Computed values

## Sc₃Ru₂Rh (#123)
DFT (r2SCAN) results
remark: metallic, and in good metals electrons carry most of the heat
ratio of bulk modulus to shear modulus: 2.45
speed of longitudinal sound waves: 5.59 km/s
transverse wave speed c_T: 2.88 km/s
average sound velocity: 3.22 km/s
Debye temperature T_D: 378 K
κ_min: 0.98 W m-1 K-1

## NaIn₂PuBr₆ (#146)
r²SCAN+rVV10 results
m*_DOS (electrons): 9.9 m_0
effective density of states for electrons at T = 300 K: 7.8e+20 per cm³
ΔE to next CB (same spin): 0.00 eV
E_CBM(opposite spin) − E_CBM: 1.65 eV
valence-band density-of-states effective mass: 18 m_0
effective DOS N_v (T = 300 K): 2e+21 per cm³